formula  symmetry  case  method  result
monoclinic Sn₃S₄Se₂  #12  -4.5% axial strain in the [010] direction  r2SCAN+rVV10  calculated minimum direct energy gap 1.282 eV
rhombohedral ZrBi₂MgO₆  #148  -  MACE-MPA-0 (machine-learned potential)  softest optical mode frequency at q = 0 (negative if unstable) 81.38 cm-1
tetragonal Au₂MoZr₃  #123  lattice parameters set to Zr₃MoRh₂ values  PBEsol  ρ × λ parallel to the c axis 12.20 10⁻¹⁶ Ω m²
trigonal Ti₂Nb₂TaN₅  #156  lattice parameters set to TaNb₂V₂N₅ values  PBEsol  density of states N(E) averaged over approximately EF ± 0.2 eV 0.456 states/eV per atom